## Y2CBr2 [P-3m1]
GGA-PBEsol results
band gap temperature coefficient near 300 K at fixed lattice: -0.196 meV/K
ε_∞ (PBEsol): 10.9
ε_static at the PBEsol level: 47.7
mean energy of the infrared-active phonon modes at the PBEsol level: 44 meV

## Li2ZnTeSe [R3m]
GGA-PBEsol results
band gap temperature coefficient near 300 K at fixed lattice: -0.451 meV/K
ε_∞ (PBEsol): 6.5
ε_static at the PBEsol level: 10.0
mean energy of the infrared-active phonon modes at the PBEsol level: 34 meV